Si, point defect Co_i, charge +1, spin 1, about Td symmetry | PBEsol on HSE06 geometries | N↑ − N↓ summed over all Co atoms: 1.30 electrons | N↑ − N↓ summed over all Si atoms: 0.70 electrons
monoclinic HfO2, point defect Co_i, charge +1, spin 1, about Ci symmetry | r2SCAN on HSE06 geometries | N↑ − N↓ summed over all Co atoms: 1.87 electrons | N↑ − N↓ summed over all Hf atoms: -0.05 electrons | N↑ − N↓ summed over all O atoms: 0.17 electrons